Simulation summary

Q: What does r2SCAN-D4//ωB97X-D3(BJ) give for the gas-phase insertion Pt(CH3)3Cp + SiCl2 → Pt(SiCl2CH3)(CH3)2Cp (remark: the same calculation in ωB97M-V missed its lab check on transition metals' reaction enthalpies)?
A: The reaction enthalpy at 298 K is -306.4 kJ/mol.

Q: What does CCSD(T)//ωB97X-D3(BJ) give for the gas-phase ligand-exchange reaction PtF6 + TiCl4 → PtClF5 + TiCl3F (remark: not checked against measurements; strong spin-orbit coupling is left out)?
A: The reaction enthalpy at 298 K is -97.3 kJ/mol.

Q: What does PBE0-D3(BJ)//ωB97X-D3(BJ) give for the gas-phase ligand-exchange reaction RhF6 + Ga(CH3)3 → Rh(CH3)F5 + Ga(CH3)2F (remark: not checked against measurements; a species has a lower, rearranged form; a species is a high-lying quartet, not what would really form)?
A: The reaction enthalpy at 298 K is -192.8 kJ/mol.

Q: What does PW6B95-D3(BJ)//ωB97X-D3(BJ) give for the gas-phase protonolysis Ir(hfac)(CO)2 + HCOOH → Ir(HCOO)(CO)2 + Hhfac (Hhfac: hexafluoroacetylacetone (enol), hfac: hexafluoroacetylacetonate) (remark: the same calculation in ωB97M-V missed its lab check on transition metals' reaction enthalpies)?
A: The reaction enthalpy at 298 K is 53.6 kJ/mol.

Task: estimate the r2SCAN-D4//ωB97X-D3(BJ) result for the gas-phase ligand exchange Hf(N(CH3)2)4 + AlCl3 → Hf(N(CH3)2)3Cl + Al(N(CH3)2)Cl2 (remark: not checked against measurements).
Answer: reaction enthalpy at 298 K -67.4 kJ/mol

Task: estimate the CCSD(T)//ωB97X-D3(BJ) result for the gas-phase reaction Nb(CH3O)F4 + CH3OH → Nb(CH3O)2F3 + HF (remark: the same calculation in ωB97M-V missed its lab check on transition metals' reaction enthalpies).
Answer: reaction enthalpy at 298 K 6.9 kJ/mol

Q: What does PW6B95-D3(BJ)//ωB97X-D3(BJ) give for the gas-phase protolysis TaH3Cp2 + HI → TaH3CpI + CpH (remark: the same calculation in ωB97M-V missed its lab check on transition metals' reaction enthalpies)?
A: The reaction enthalpy at 298 K is 86.9 kJ/mol.

Q: What does ωB97M-V//ωB97X-D3(BJ) give for the gas-phase reaction VCl4 + CH3OH → V(CH3O)Cl3 + HCl (remark: this method missed its lab check on transition metals' reaction enthalpies)?
A: The reaction enthalpy at 298 K is -25.9 kJ/mol, the Gibbs energy of reaction at 100 °C and 1 bar is -26.3 kJ/mol, the Gibbs energy of reaction at 200 °C and 1 bar is -26.2 kJ/mol, the Gibbs energy of reaction at 300 °C and 1 bar is -26.1 kJ/mol and the Gibbs energy of reaction at 400 °C and 1 bar is -26.2 kJ/mol.

Q: What does r2SCAN-D4//ωB97X-D3(BJ) give for the gas-phase protolysis MoH(CH3O)Cp2 + CH3OH → Mo(CH3O)2Cp2 + H2 (remark: the same calculation in ωB97M-V missed its lab check on transition metals' reaction enthalpies)?
A: The reaction enthalpy at 298 K is -0.2 kJ/mol.

Q: What does PBE0-D3(BJ)//ωB97X-D3(BJ) give for the abstraction reaction Al(C2H5)3 + O → Al(C2H4)(C2H5)2 + OH in the gas phase?
A: The reaction enthalpy at 298 K is -78.7 kJ/mol.

Q: What does r2SCAN-D4//ωB97X-D3(BJ) give for the abstraction reaction RhH(CO)4 + Br → Rh(CO)4 + HBr in the gas phase (remark: the same calculation in ωB97M-V missed its lab check on transition metals' reaction enthalpies)?
A: The reaction enthalpy at 298 K is -86.5 kJ/mol.

Task: estimate the PBE0-D3(BJ)//ωB97X-D3(BJ) result for the abstraction reaction Zn(C2H5)2 + Cl → Zn(CH3CH)(C2H5) + HCl in the gas phase.
Answer: reaction enthalpy at 298 K -39.5 kJ/mol

Task: estimate the ωB97M-V//ωB97X-D3(BJ) result for the gas-phase ligand exchange ZnCl2 + Al(N(CH3)2)3 → Zn(N(CH3)2)Cl + Al(N(CH3)2)2Cl (remark: not checked against measurements).
Answer: reaction enthalpy at 298 K 33.3 kJ/mol, Gibbs energy of reaction at 100 °C and 1 bar 19.0 kJ/mol, Gibbs energy of reaction at 200 °C and 1 bar 15.4 kJ/mol, Gibbs energy of reaction at 300 °C and 1 bar 11.8 kJ/mol and Gibbs energy of reaction at 400 °C and 1 bar 8.4 kJ/mol

Task: estimate the PBE0-D3(BJ)//ωB97X-D3(BJ) result for the gas-phase reaction Sb(N(CH3)2)3 + BH3 → SbH(N(CH3)2)2 + BH2N(CH3)2 (remark: not checked against measurements).
Answer: reaction enthalpy at 298 K -157.6 kJ/mol

Task: estimate the PBE0-D3(BJ)//ωB97X-D3(BJ) result for the gas-phase protolysis WHCp2F + HF → WCp2F2 + H2 (remark: the same calculation in ωB97M-V missed its lab check on transition metals' reaction enthalpies).
Answer: reaction enthalpy at 298 K -21.3 kJ/mol

Task: estimate the PW6B95-D3(BJ)//ωB97X-D3(BJ) result for the gas-phase reaction Ru(dmpd)2 + C6H5OH → Ru(OC6H5)(dmpd) + Hdmpd (second reactant: a molecular model of a phenolic hydroxyl; surface modeled: an oxidised carbon mask, or a resist; Hdmpd: 2,4-dimethyl-1,3-pentadiene, dmpd: 2,4-dimethylpentadienyl) (remark: not checked against measurements).
Answer: reaction enthalpy at 298 K 120.7 kJ/mol

Q: What does PBE0-D3(BJ)//ωB97X-D3(BJ) give for the oxidative addition Ru(CH2CHCHCH2)(CO)2(g) + CH3CH2I(g) → Ru(CH2CHCHCH2)(C2H5)I(CO)2(g) (remark: the same calculation in ωB97M-V missed its lab check on transition metals' reaction enthalpies; the path may end in a higher isomer of the product)?
A: The reaction enthalpy at 298 K is -84.6 kJ/mol.

Task: estimate the r2SCAN-D4//ωB97X-D3(BJ) result for the gas-phase oxidative addition Cu(hfac) + CH3CH2I → Cu(C2H5)(hfac)I (hfac: hexafluoroacetylacetonate) (remark: the same calculation in ωB97M-V missed its lab check on transition metals' reaction enthalpies; a species has a lower, rearranged form).
Answer: reaction enthalpy at 298 K -120.0 kJ/mol

Q: What does PBE0-D3(BJ)//ωB97X-D3(BJ) give for the gas-phase reaction of Ir(Me-amd)(CO)2 with SiH2Cl2 by oxidative addition to form Ir(Me-amd)(SiH2Cl)Cl(CO)2 (Me-amd: N,N'-dimethylacetamidinate) (remark: the same calculation in ωB97M-V missed its lab check on transition metals' reaction enthalpies; the path may end in a higher isomer of the product)?
A: The reaction enthalpy at 298 K is -44.3 kJ/mol.

Q: What does r2SCAN-D4//ωB97X-D3(BJ) give for the gas-phase reaction Pt(CH3)Cl(CO)2 + HCl → PtCl2(CO)2 + CH4 (remark: the same calculation in ωB97M-V missed its lab check on transition metals' reaction enthalpies)?
A: The reaction enthalpy at 298 K is -72.2 kJ/mol.

Q: What does CCSD(T)//ωB97X-D3(BJ) give for the gas-phase ligand-exchange reaction WHCl5 + BH3 → WH2Cl4 + BH2Cl (remark: not checked against measurements)?
A: The reaction enthalpy at 298 K is -71.9 kJ/mol.

Q: What does CCSD(T)//ωB97X-D3(BJ) give for the gas-phase ligand-exchange reaction WOF4 + BCl3 → WOClF3 + BCl2F (remark: not checked against measurements)?
A: The reaction enthalpy at 298 K is -36.0 kJ/mol.

Q: What does ωB97M-V//ωB97X-D3(BJ) give for the gas-phase abstraction Co(acac)2 + Cl → Co(CH3C(O)CHC(CH2)O)(acac) + HCl (acac: acetylacetonate) (remark: this method missed its lab check on transition metals' reaction enthalpies)?
A: The reaction enthalpy at 298 K is -37.2 kJ/mol, the Gibbs energy of reaction at 100 °C and 1 bar is -46.9 kJ/mol, the Gibbs energy of reaction at 200 °C and 1 bar is -50.0 kJ/mol, the Gibbs energy of reaction at 300 °C and 1 bar is -53.2 kJ/mol and the Gibbs energy of reaction at 400 °C and 1 bar is -56.4 kJ/mol.

Q: What does r2SCAN-D4//ωB97X-D3(BJ) give for the gas-phase protolysis Zr(N(CH3)2)4 + HCl → Zr(N(CH3)2)3Cl + HN(CH3)2 (remark: the same calculation in ωB97M-V missed its lab check on transition metals' reaction enthalpies)?
A: The reaction enthalpy at 298 K is -122.4 kJ/mol.

Task: estimate the r2SCAN-D4//ωB97X-D3(BJ) result for the gas-phase ligand-exchange reaction RhHCl2 + SiH4 → RhH2Cl + SiH3Cl (remark: not checked against measurements).
Answer: reaction enthalpy at 298 K -35.5 kJ/mol

Task: estimate the r2SCAN-D4//ωB97X-D3(BJ) result for the gas-phase protolysis NbCp(CO)4 + HCl → NbCl(CO)4 + CpH (remark: the same calculation in ωB97M-V missed its lab check on transition metals' reaction enthalpies).
Answer: reaction enthalpy at 298 K 91.1 kJ/mol

Task: estimate the ωB97M-V//ωB97X-D3(BJ) result for the gas-phase reaction Ga(CH3O)(CH3)2 + CH3OH → Ga(CH3O)2(CH3) + CH4.
Answer: reaction enthalpy at 298 K -71.5 kJ/mol, Gibbs energy of reaction at 100 °C and 1 bar -61.2 kJ/mol, Gibbs energy of reaction at 200 °C and 1 bar -57.9 kJ/mol, Gibbs energy of reaction at 300 °C and 1 bar -54.4 kJ/mol and Gibbs energy of reaction at 400 °C and 1 bar -50.8 kJ/mol

Task: estimate the PBE0-D3(BJ)//ωB97X-D3(BJ) result for the gas-phase ligand exchange Rh(EtCp)(CO)2 + Al(CH3)3 → Rh(CH3)(CO)2 + Al(EtCp)(CH3)2 (remark: not checked against measurements).
Answer: reaction enthalpy at 298 K 149.2 kJ/mol

Task: estimate the PBE0-D3(BJ)//ωB97X-D3(BJ) result for InF3 + (CH3)3CNH2 → In((CH3)3CNH)F2 + HF (protonolysis, gas phase).
Answer: reaction enthalpy at 298 K 13.4 kJ/mol

Q: What does r2SCAN-D4//ωB97X-D3(BJ) give for the gas-phase protolysis Pt(CH3)3Cp + N2H4 → Pt(NH2NH)(CH3)2Cp + CH4 (remark: the same calculation in ωB97M-V missed its lab check on transition metals' reaction enthalpies)?
A: The reaction enthalpy at 298 K is -17.9 kJ/mol.

Q: What does PBE0-D3(BJ)//ωB97X-D3(BJ) give for the gas-phase protolysis SiF3OCH3 + CH3OH → SiF2(OCH3)2 + HF?
A: The reaction enthalpy at 298 K is 29.7 kJ/mol.

Task: estimate the PW6B95-D3(BJ)//ωB97X-D3(BJ) result for the gas-phase ligand exchange TaH3Cp2 + AlCl3 → TaH3CpCl + AlCpCl2 (remark: not checked against measurements).
Answer: reaction enthalpy at 298 K 116.8 kJ/mol